Calculated properties

1. surface reaction CH₂CHCHC_ads → CHCHCHC_ads + H_ads on single-crystal Ir(111): rev-vdW-DF2 (remark: not checked against measurements) ΔE_rxn (species adsorbed separately) -0.04 eV
2. gas-phase fragmentation of the LaH⁻ anion to La⁻ and atomic H: ωB97M-V//ωB97X-D3(BJ) (remark: not checked against measurements; an atom's spin-orbit lowering may be too small) ΔE_diss(0 K) 3.08 eV
3. oxygen vacancy with incorporated sulfur near the interface between amorphous Al₂O₃ and the amorphous InGaZnO₄ beneath it, at a depth of 6.4 Å in amorphous InGaZnO₄ from interface 1: HSE06 hybrid DFT (remark: one site in one model; not checked against measurements) binding energy Eb referenced to an isolated S atom, positive for a bound state, with the defect charge unchanged at 0 3.20 eV
4. a-InGaZnO (In:Ga:Zn = 4:2:3), O atom (bonded to 1 In, 1 Ga and 2 Zn; 3.08 Å from the defect) at an O vacancy (charge +2; the missing O was bonded to 2 In, 1 Ga and 1 Zn; nearest metals Ga at 2.0 Å, In at 2.1 Å, In at 2.5 Å, Zn at 2.6 Å and Zn at 3.2 Å): r2SCAN meta-GGA (remark: not checked against measurements; a learned potential made the glass; without the cell's charged background, about 0.2 eV higher per unit of positive charge; with the core hole its sign may differ) initial-state O 1s core-level shift (CLS) from the mean O binding energy in the defect-free film 0.32 eV, initial-state ΔBE(O 1s) vs. the same atom without the defect 0.16 eV
5. initially clean AlN(101̄0) with 4.3 nm⁻² of N replaced, each by 3 Cl, removal of one surface atom as AlCl3(g), 0.93 nm² supercell: RPBE//r²SCAN+rVV10 (remark: not checked against measurements; a rebuilt layer, which a real surface needn't reach; an upper bound) E_removal (easiest site found, any ligands from the surface) -0.08 eV
6. otherwise clean Si(001)-2×1, with its top layer of Ge, reaction SiH2Cl* → SiHCl* + H* (decomposition of an adsorbed fragment; the group's H moves to a surface Ge atom that is three or more bonds from its site, and its Si atom bonds to a surface Ge atom that is three or more bonds from its site) at the two atoms of one dimer (Ge-SiH2Cl and Ge-Cl), 2.36 nm² cell: rev-vdW-DF2//r²SCAN+rVV10 (remark: r2SCAN+rVV10 missed its lab check on barriers; a lower path may exist; a state with two lone dangling bonds may have a lower, spin-polarized form) energy barrier 2.03 eV
7. gas-phase reaction Zr(NMe2)3(iPr-amd) → Zr(NMe2)3 + iPr-amd, iPr-amd: N,N'-diisopropylacetamidinato: PBE0-D3(BJ) (remark: not checked against measurements) BDE at 298 K 438.0 kJ mol⁻¹, ΔS_rxn at 298 K and 1 bar 220 J/(mol K)
8. the reaction CH2CHCH* → CHCHCH* + H* on Hf/N-terminated HfN(100): harmonic transition-state theory on optB88-vdW//rev-vdW-DF2 (remark: the same calculation in rev-vdW-DF2 missed its lab check on barriers; the program warned about an electronic state) log10 of the rate constant of the forward reaction in s⁻¹ at 200 °C 3.7, log10 of the rate constant of the forward reaction in s⁻¹ at 300 °C 5.3, log10 of the rate constant of the forward reaction in s⁻¹ at 400 °C 6.4, log10 of the backward rate constant in site⁻¹ s⁻¹ at 300 °C and unit coverages 5.6
9. hexagonal 4H polymorph of NdAlO₃, relaxed to zero stress, P31c symmetry: r²SCAN+rVV10 (remark: not checked against measurements; the 4H hexagonal cell's phonons weren't tested) smallest lattice constant 5.335 angstrom, median of the lattice constants a, b and c 5.335 angstrom, longest cell parameter 8.802 angstrom, volume per formula unit 54.24 Å^3, max. displacement from ideal site 0.29 angstrom
10. O monovacancy close to the am-Al₂O₃/beta-Ga₂O₃(2̄01) heterointerface, 0.7 Å into the amorphous Al2O3 from interface 2, total charge 0, reaction: the O vacancy + H2 → 2 H on its cations: HISS (remark: one path at one site in one model; not checked against measurements) initial-state energy on the reaction path, measured from the bare neutral site and isolated H₂ 1.67 eV, saddle-point energy relative to the neutral site and H₂ at infinite separation 2.00 eV, final-state energy relative to the isolated neutral site and gas-phase H₂ -0.26 eV
11. MgO [Fm3̄m], under uniaxial tension along [111], all other stress components relaxed: RPBE (remark: past the first instability in r2SCAN) tensile Cauchy stress σ at a strain of 17.5% 45.5 GPa, tensile Cauchy stress σ at a strain of 20% 49.7 GPa, tensile Cauchy stress σ at a strain of 22.5% 53.4 GPa, tensile Cauchy stress σ at a strain of 25% 56.5 GPa, tensile Cauchy stress σ at a strain of 27.5% 59.0 GPa, tensile Cauchy stress σ at a strain of 30% 60.9 GPa
12. amorphous SiO2 with 4.1 Si-CH3 per nm², etch step (*O)2Si(CH3)2 + HF(g) + H2O(g) → (*O)2SiF(CH3) + CH4(g) + H2O(g) (HF replacing CH3, with H2O as the proton's relay), at the Si that starts bonded to O at 1.64, O at 1.65, C at 1.84 and C at 1.85 Å, whose 1.85 Å bond breaks, 1.45 nm² cell: rev-vdW-DF2//r²SCAN+rVV10 (remark: not checked against measurements; may include the release of crowding strain; one patch of a glass that a learned potential made; one site of one small amorphous model) net energy change from isolated reactants to isolated products -1.52 eV, E(adsorbed products) − E(separated reactants) -1.97 eV
13. a single Mo adatom on Mo(110) with Ru in a quarter of its top layer: transition-state theory on PBEsol with r²SCAN+rVV10's prefactor (remark: not checked against measurements; the added element's arrangement is assumed) adatom hop rate per path along the easy diffusion direction at 25 °C 0.00012 s⁻¹, adatom hop rate per path along the easy diffusion direction at 100 °C 0.24 s⁻¹, adatom hop rate per path along the easy diffusion direction at 250 °C 1300 s⁻¹, adatom hop rate per path along the easy diffusion direction at 400 °C 150000 s⁻¹
14. Mg/Nb co-doped zinc-blende GaN (8.33% Mg and 4.17% Nb, as fractions of cation sites), zero pressure, one Ga₄₂Mg₄Nb₂N₄₈ SQS: GGA-PBEsol (remark: not checked against measurements) unit-cell dimension a 4.531 angstrom
15. a-InGaZnO₄ (6.9 OH/nm²), surface Ga atom (bonded to 4 O, and to O of the adsorbate; 2.4 Å below the adsorbate-free surface's top heavy atom) beside intact adsorbed HCOOH, 0.86 nm⁻² coverage: r²SCAN ΔSCF on r²SCAN+rVV10 geometries (remark: its lab check passed, but had no case like this; one small patch, and a learned potential made the glass; the surface is metastable, as it has a lower form; its calibration, in a metal, may not carry over) Ga 2p3/2 binding energy (referenced to the vacuum level of the adsorbate-free surface, calibrated to one measured line) 1122.36 eV
16. amorphous WO3 with 4.1 OH per nm² (a model of tungsten's native oxide), bis(acetylacetonato)dicarbonylruthenium adsorbed, 1.46 nm² cell: r²SCAN+rVV10 (remark: one patch of a glass that a learned potential made) d_min(O_molecule–H_surface) 1.79 angstrom, maximum Ru-O bond strain in the molecule on adsorption 6 %, net Bader charge of the adsorbed molecule 0.09 e
17. a-InGaZnO (In:Ga:Zn = 10:1:1), O atom (bonded to 4 In; 3.43 Å from the defect) at an O vacancy (charge +2; the missing O was bonded to 3 In and 1 Zn; nearest metals Zn at 2.3 Å, In at 2.3 Å, In at 2.4 Å, In at 2.7 Å and Zn at 3.1 Å): r2SCAN meta-GGA (remark: such values missed their lab check; a learned potential made the glass; the sign means little, as η is near 1) oxygen-17 quadrupolar coupling C_Q 1.53 MHz, asymmetry ηQ of the quadrupole coupling tensor 0.92
18. clean TiN(100), WF6 adsorbed on a full inhibitor layer of acetylacetone (enol) (bound by Hacac → C5H7O2* + ½ H2; 3.4 per nm²), less one molecule per cell,, surface cell area 1.78 nm²: r²SCAN+rVV10 (remark: not checked against measurements; it binds more strongly between the inhibitors; its electronic state is in doubt; the adsorbed precursor is ionized, so this holds only at about one per cell) energy of molecular adsorption, with negative values meaning bound -1.26 eV
19. rutile (TiO₂), Cr(Ti) center, chemical potentials referenced to the elemental phases: r²SCAN with HSE06 band edges (remark: not checked against measurements) E_form (EF at midgap) 3.47 eV, ground-state defect charge for EF − EV = Eg/2 -1 e
20. beta-Si₃N₄, V(N)–B(Si) pair, defect charge 0, Cs point symmetry: PBEsol at r²SCAN's lattice average distance between the defect B atom and 3 neighboring N atoms 1.487 angstrom
21. gaseous Si(O)Me, name: methyloxosilicon: binary-encounter-Bethe (BEB) theory on Hartree-Fock orbitals with an ωB97M-V threshold (remark: not checked against measurements) Maxwellian electron-impact ionization rate coefficient at Te = 2 eV 1.8e-16 m³/s, Maxwellian electron-impact ionization rate coefficient at Te = 3 eV 1.4e-15 m³/s, Maxwellian electron-impact ionization rate coefficient at Te = 5 eV 9.2e-15 m³/s, Maxwellian electron-impact ionization rate coefficient at Te = 10 eV 4.9e-14 m³/s
22. bare W(110) versus amorphous SiO2 with 4.1 OH per nm², initial uptake of tricarbonyl(trimethylenemethane)ruthenium after the inhibitor acetylacetone (enol) (100 Pa; a full layer wherever it stays), precursor at 10 Pa: transition-state theory on rev-vdW-DF2//r²SCAN+rVV10 (no better than guessing on published processes) (remark: this method missed its lab check on sticking probabilities; first steps on ideal surfaces, not a film's selectivity; one patch of a glass that a learned potential made; the limits are for a further step that takes 1 s or no time; the reference surface relaxed to a lower form; the slab has a lower form; this approach missed its lab check on selectivity; uptake on W(110) is rough) lower bound on the orders of magnitude by which uptake is faster on W(110) than on SiO₂ at 250 °C -21.7, lower bound on the orders of magnitude by which uptake is faster on W(110) than on SiO₂ at 350 °C -18.5, upper limit of log10 of the uptake rate on W(110) over that on SiO₂ at 250 °C -19.3, upper limit of log10 of the uptake rate on W(110) over that on SiO₂ at 350 °C -14.5
23. Ti on Al(100) in pseudomorphic registry: RPBE (remark: the same calculation in r2SCAN+rVV10 missed its lab check on wetting) energy cost per film atom of growing monolayer 1 from strain-free bulk metal (negative when wetting is favoured) 0.16 eV, energy change per atom on transferring metal from its unstrained bulk to monolayer 2 -0.18 eV, energy change per atom on transferring metal from its unstrained bulk to monolayer 3 0.04 eV, areal energy cost of depositing the first monolayer from the bulk metal (negative if favorable) 0.30 J/m2, average energy per atom to desorb the whole first monolayer as free atoms 4.66 eV, E_buried − E_overlayer per film atom, for the first monolayer under the top substrate layer -0.81 eV
24. a-InGaZnO (In:Ga:Zn = 2:3:1), Ga atom (bonded to 5 O at 1.86 to 2.13 Å), sample 1, generated by quenching, no defect introduced: r²SCAN with semicore states (remark: such values missed their lab check; a learned potential made the glass) ⁷¹Ga QCC (C_Q) -23.2 MHz
25. single interstitial Mo atom in a-Nb₂O₅, q = +4, midgap Fermi level, mean over the most stable site in each supercell: HSE06 on r²SCAN geometries (remark: not checked against measurements; a learned potential made the glass; charge or spin leaves the guest in some cells) formation energy with μ_Mo set to the energy of an isolated Mo atom -9.58 eV
26. a-InGaZnO (In:Ga:Zn = 3:1:2), Zn atom (bonded to 4 O; 3.33 Å from the defect) at an O vacancy (charge +2; the missing O was bonded to 2 In and 1 Zn; nearest metals Zn at 2.0 Å, In at 2.3 Å, In at 2.6 Å, Ga at 3.2 Å and Zn at 3.3 Å): r2SCAN meta-GGA (remark: such values missed their lab check; a learned potential made the glass) ⁶⁷Zn C_Q 25.0 MHz, asymmetry ηQ of the quadrupole coupling tensor 0.69
27. the gas-phase reaction Al(acac)(CH3)2 → Al(CH3)2 + acac, acac: acetylacetonate: ωB97M(2)//PBE0-D3(BJ) (remark: not checked against measurements) heat of reaction, ΔH, at 298 K 577.9 kJ mol⁻¹
28. a-InGaZnO (In:Ga:Zn = 2:2:1), Ga atom (bonded to 4 O; 3.46 Å from the defect) at interstitial H (charge +1; as a hydroxyl; nearest metals Zn at 2.4 Å, Zn at 2.4 Å, In at 2.7 Å, In at 3.4 Å and Ga at 3.5 Å): LAK on r²SCAN geometries (remark: such values missed their lab check; a learned potential made the glass) ⁷¹Ga QCC (C_Q) -21.4 MHz
29. gaseous SiBr3, name: tribromosilyl radical: ωB97M-V//ωB97X-D3(BJ) cation energy change on optimisation from the neutral molecule's geometry -1.13 eV, E(anion, optimized) − E(anion, neutral geometry) -0.96 eV
30. a-InGaZnO (In:Ga:Zn = 5:1:3), O atom (bonded to 3 In; 3.32 Å from the defect) at an O vacancy holding two H (charge 0; as two H on metals; the missing O was bonded to 3 In and 1 Zn; nearest metals In at 2.0 Å, In at 2.5 Å, Zn at 2.5 Å, In at 2.7 Å and In at 2.8 Å): LAK on r²SCAN geometries (remark: such values missed their lab check; a learned potential made the glass; includes a lasting rearrangement of the glass) oxygen-17 quadrupolar coupling C_Q 5.52 MHz
31. dimerized Si(100)-(2×1) surface saturated with one Cl atom per dimer atom, SnCl4 adsorbed, surface cell area 1.18 nm²: transition-state theory on ωB97M-V//r²SCAN+rVV10 (remark: not checked against measurements) log10 of the rate coefficient for molecular desorption in s⁻¹ at 150 °C 12.9
32. hydroxyl-terminated α-Al₂O₃(0001) (15.3 μ-OH/nm²), band of the rock of CH3 bonded to C (the lower in wavenumber of 2 such; 2 modes per cell) at the reacting site after the step O-H* + Hf(MeCp)2Me(OMe) → O-Hf(MeCp)2(OMe)* + CH4, 1.4 nm² surface cell: r²SCAN+rVV10 (remark: such values missed their lab check in r2SCAN+rVV10; the product may have lower forms) intensity-weighted harmonic frequency ΣI_iω_i/ΣI_i 991 cm-1, ν̃_harm with H replaced by ²H 777 cm-1